DFT results

the Mn-Fe-Ir compound Mn6FeIr3 (space group I4_1md) was studied in r²SCAN, where its maximum on-site magnetic moment equals 3.76 Bohr magnetons, its μ_0M equals 0.00 T, its unsigned degree of spin polarisation at E_F equals 0.0 % and its magnetic energy difference ΔE = E_other − E_FM (lowest-energy other order) equals -330 meV per magnetic atom.
the lanthanum manganese nitride La2Mn3N4 (space group P-1) was studied in r²SCAN, where its maximum on-site magnetic moment equals 3.23 Bohr magnetons, its μ_0M equals 0.00 T and its magnetic energy difference ΔE = E_other − E_FM (lowest-energy other order) equals -510 meV per magnetic atom.
Lu2Co3Al (space group R-3m) was studied in r²SCAN (remark: the magnetic order is undecided), where its maximum on-site magnetic moment equals 1.61 Bohr magnetons, its μ_0M equals 0.48 T, its unsigned degree of spin polarisation at E_F equals 28 % and its magnetic energy difference ΔE = E_other − E_FM (lowest-energy other order) equals 2 meV per magnetic atom.
Within r²SCAN, GdPdAl (space group P-62m) (remark: the magnetic order is undecided) is found to have a maximum on-site magnetic moment of 7.12 Bohr magnetons, a μ_0M of 1.42 T, an unsigned degree of spin polarisation at E_F of 6 % and a magnetic energy difference ΔE = E_other − E_FM (lowest-energy other order) of 1 meV per magnetic atom.